Simulation summary

Crystal	Symmetry	Theory	Result
AlN₂Y₃	P6₃/mmc, hexagonal	DFT-r2SCAN	mean Bader basin volume (Y) 14.8 Å³; mean Bader basin volume (Al) 33.3 Å³; mean Bader basin volume (N) 16.3 Å³
Ca3Sn2O7	Cmc21	DFT-r2SCAN	bulk over shear modulus 2.07; longitudinal sound speed 6.96 km/s; transverse sound speed 3.77 km/s; mean sound speed 4.21 km/s; Debye temperature 532 K; minimum lattice thermal conductivity 1.5 W/(m K)
F₁₂NaRb₄Zn₃	Im-3m, cubic	DFT-HSE06	theoretical gap of one spin 7.78 eV
Ag₂In₂SSe₃	C2, monoclinic	DFT-HSE06	theoretical band gap 1.18 eV
Co(IO3)2	P21	DFT-r2SCAN	field gradient Vzz (Co) 9.69 ×10²¹ V/m²; field gradient's asymmetry (Co) 0.14; quadrupole coupling size (Co) 98.4 MHz; highest NQR line (Co) 21.0 MHz
P₂SeSr₄	Fd-3m, cubic	r2SCAN+rVV10	bulk over shear modulus 3.96; longitudinal sound speed 3.83 km/s; transverse sound speed 1.67 km/s; mean sound speed 1.88 km/s; Debye temperature 168 K; minimum lattice thermal conductivity 0.36 W/(m K)
As₂NaO₇Pu	P1, triclinic	r2SCAN+U	nearest neighbours (As–O) 1.67 Å; nearest neighbours (Pu–O) 1.81 Å; nearest neighbours (Na–O) 2.29 Å
Bi₂S₄Zn	C2/m, monoclinic	DFT-r2SCAN	elastic constant (C11) 54.5 GPa; elastic constant (C12) 11.2 GPa; elastic constant (C13) 26.5 GPa; elastic constant (C22) 71.5 GPa; elastic constant (C23) 21.8 GPa; elastic constant (C33) 39.7 GPa